Simulation summary

crystal	symmetry	method	result
MnFe3Co4	Im-3m	DFT-r2SCAN	plasma frequency 5.55 eV; rms Fermi velocity 8.82 ×10⁵ m/s; resistivity times mean free path 14.9 ×10⁻¹⁶ Ω m²; spin polarisation of current 93 %
ScMn2Al	P4mm, #99	DFT-r2SCAN	plasma frequency 3.06 eV; rms Fermi velocity 3.79 ×10⁵ m/s; resistivity times mean free path 21.3 ×10⁻¹⁶ Ω m²; lowest plasma frequency 0.57 eV; highest plasma frequency 3.73 eV; resistivity times mean free path along best axis 14.4 ×10⁻¹⁶ Ω m²